First-principles data

With DFT (PBEsol), we obtain for N1 Pb1 Sb1 Sn1 (space group P3m1) a V/N of 24.2 A^3/atom.
With DFT (PBE), we obtain for Cd2Bi (space group P6/mmm) a V/N of 27.0 A^3/atom.